crystal	case	theory	remark	vacuum-level difference ΔE_vac between the two sides (absolute value) [eV]
a free-standing (001) film of 6 cation layers cut from tetragonal (P42/nmc) Hf0.5Zr0.5O2	indexed on a 3.6 × 3.6 × 5.2 Å cell, Hf and Zr in alternate planes, with 1 HF taken up on each face per 26 Å² cell	HSE06 on r2SCAN+rVV10 geometries	not checked against measurements; the film left that phase as it relaxed, and what it became depends on the search; sensitive to the arrangement of H	0.15